Simulation summary

| formula | case | theory | remark | result |
|---|---|---|---|---|
| bare Ni(111) | ordered monolayer of the sulfonic acid C8H18O3S (R-SO3H → RSO3* + ½ H2, R = octyl) | rev-vdW-DF2 | not checked against measurements; a small difference, which magnifies errors | energy change per molecule added on taking the packing density from 3.21 to 3.85 per nm² (negative if energy is released) -1.3 eV; energy change per molecule added on taking the packing density from 3.85 to 4.81 per nm² (negative if energy is released) -1.9 eV |
| bare tetragonal SrTiO3(001), SrO-ended | ordered monolayer of the thiol C18H38S (R-SH → RS* + H*, R = octadecyl, H* on a surface anion) | rev-vdW-DF2 | not checked against measurements; a small difference, which magnifies errors; at one density or more, protons moved, so the layer isn't quite the equation's product | energy change per molecule added on taking the packing density from 3.30 to 4.95 per nm² (negative if energy is released) -2.2 eV |